DFT results

Calculations on an O atom (bonded to 1 Ga and 2 Zn; to 1 Ga and 3 Zn without the defect; 2.71 Å from the defect) at an O vacancy (charge 0; the missing O was bonded to 1 In, 1 Ga and 1 Zn; nearest metals In at 1.6 Å, Ga at 1.7 Å, Zn at 2.2 Å, Zn at 3.0 Å and Ga at 3.6 Å) in amorphous InGaZnO<sub>4</sub> (a-InGaZnO<sub>4</sub>) with r²SCAN (remark: not checked against measurements; a learned potential made the glass; with the core hole its sign may differ) yield an initial-state O 1s binding-energy shift (relative to its element's mean in the defect-free film) of 0.40 eV and an initial-state O 1s binding-energy shift (relative to the same atom without the defect) of 0.13 eV.